| Formula | System | Theory | Remark | Thermochemical threshold energy at 0 K [eV] |
|---|---|---|---|---|
| the gas-phase ion-pair formation e⁻ + InF3(py) → InF3⁻ + pyridine⁺ + e⁻ | py: pyridine | r²SCAN-D4//ωB97X-D3(BJ) | not checked against measurements | 7.86 |
| the gas-phase ion-pair formation e⁻ + Si(CF3)Cl → Si(CF3)⁺ (rearranged) + Cl⁻ + e⁻ | - | ωB97M-V//ωB97X-D3(BJ) | not checked against measurements | 7.37 |